Computed values

Calculations on trigonal In3LaAs2 [P-3m1] with r2SCAN yield a density of 7.013 g/cm³, a mean distance to the nearest neighbour of 3.006 Å, a lattice constant a of 5.127 Å, a lattice constant c of 6.586 Å and a mean distance from the In site to its first shell of neighbours of 3.172 Å. With PBEsol, we obtain for cubic mercury monoxide (HgO) [F-43m] a density of 10.14 g/cm³, a mean distance to the nearest neighbour of 2.258 Å, a lattice constant a of 5.215 Å and a shortest distance from Hg to another atom of 2.258 Å. Experimentally, HgO (montroydite, orthorhombic, Pnma) has a density of 11.1 g/cm³ (277 K).